{"formula": "cobalt disilicide", "sg": "Fm-3m, #225", "case": "(111) cleavage through a layer of substitutional Sn on Si sites, fluorite prototype, 2.05 Sn/nm² or 1 per 4 primitive cells in the plane, uncharged cell, cleavage between planes with d = 1.53 Å, Si outermost on both fracture surfaces", "xc": "PBEsol on rescaled r2SCAN geometries", "remark": "not checked against measurements", "change in work of separation per Sn solute atom vs. the undoped crystal, without surface relaxation [eV]": -1.19, "maximum traction under rigid separation (estimated at the r2SCAN peak-traction opening) [GPa]": 25.4, "peak traction change Δσ_max/σ_max,0 relative to the pure crystal (estimated at the r²SCAN peak opening) [%]": -13.0}